Simulation summary

Q: What does WC give for CsKLi4LaAcAs4 in #8 (remark: doubtful: it includes the strain energy of another functional's geometry)?
A: The alloy formation enthalpy from the C2/m parent compounds K2Li4LaAcAs4 and Cs2Li4LaAcAs4 is 7.264 meV per atom.